Calculated properties

compound; symmetry; system; functional; remark; magnetization M [μB/atom]
Co2Ni2GeSi3(110) surface; Fmm2, orthorhombic; 4.4-Å-thick slab; HISS; -; 0.38
V2CdCl6; C2/m, monoclinic; freestanding sheet, 1L; r2SCAN+rVV10; not the ground state; 0.67